DFT results

clean α-quartz SiO2(0001) terminated with Si–O–Si bridges, reaction GaMe3 → GaMe2* + Me* (dissociative adsorption), 1.44 nm² supercell / transition-state theory on RPBE//r2SCAN+rVV10 (remark: r2SCAN+rVV10 missed its lab check on barriers; may be largely strain) / log10 of the number of barrier crossings per second per free site from the gas at 1 Torr and 100 °C -54.5 / log10 of the number of barrier crossings per second per free site from the gas at 1 Torr and 200 °C -43.3 / log10 of the number of barrier crossings per second per free site from the gas at 1 Torr and 300 °C -36.0 / log10 of the number of barrier crossings per second per free site from the gas at 1 Torr and 400 °C -30.8